With TASK, we obtain for V_O–2F complex near the interface of a-Al2O3 on a-InGaZnO4 (0.2 Å from interface 1 on the amorphous InGaZnO4 side) (remark: one site in one model; shallow levels aren't counted) a thermodynamically stable charge state with EF at the valence band maximum of amorphous InGaZnO4 of 2 e and a most stable charge state when EF lies at the CBM of a-InGaZnO4 of 0.00 e.
With TASK, we obtain for an O vacancy near the interface of amorphous SiO2 on amorphous InGaZnO4 (5.6 Å into the amorphous SiO2 from interface 1) (remark: one site in one model; shallow levels aren't counted) a thermodynamically stable charge state with EF at the valence band maximum of amorphous InGaZnO4 of 2 e and a most stable charge state when EF lies at the CBM of a-InGaZnO4 of 1 e.